Q: What does HSE06-D3(BJ)//r2SCAN+rVV10 give for the reaction SiH4(g) → SiH3* + H* (dissociative adsorption) at the two atoms of one dimer (bare Si and bare Si) on clean Si(001)-2×1, strained by +3.0% in its plane (2.51 nm² cell) (remark: r2SCAN+rVV10 missed its lab check on barriers)?
A: The activation barrier (from the adsorbed state) is 0.17 eV, the transition-state energy (relative to the separated reactants) is -0.29 eV and the reverse barrier is 2.08 eV.

Task: estimate the optB88-vdW//r2SCAN+rVV10 result for the reaction O-H* + Ru(EtCp)(NC4H4) → O-Ru(NC4H4)* + EtCpH (Ru(EtCp)(NC4H4) = (ethylcyclopentadienyl)(pyrrolyl)ruthenium) on SiOCH, modeled as methylated amorphous SiO2 with 2.8 Si-CH3 and 1.4 OH per nm² (in-plane cell area 1.45 nm²) (remark: r2SCAN+rVV10 missed its lab check on barriers; a lower path may exist; one patch of a glass that a learned potential made; the slab may have a lower form).
Answer: activation barrier (from the adsorbed state) 2.27 eV and transition-state energy (relative to the separated reactants) 0.99 eV